{"formula": "BiRuSe", "sg": "P2₁/c", "xc": "r2SCAN", "effective mass of holes at 2° to the ab-plane normal [mₑ]": 0.48, "mh* along b [mₑ]": 0.70, "mh at 2° to [100] [mₑ]": 1.2}